Simulation summary

Sc2Hf5Nb3C10(301) in P2_1/m was studied in r²SCAN, where its work function φ equals 3.94 eV.

The (100) surface of ZrNi4Zn in F-43m (no spin) was studied in r²SCAN, where its work function φ equals 4.70 eV.

The (331) facet of NiSi2 (nickel disilicide) in Fm-3m (treated as non-magnetic) was studied in r²SCAN, where its work function φ equals 4.80 eV. Experiment gives NiSi2 (Fm-3m) a work function of 5.03 eV.

Within r²SCAN, the (021) surface of ZrSi2 in Cmcm is found to have a work function φ of 4.82 eV. Experiment gives ZrSi2 (Cmcm) a work function of 3.9 eV.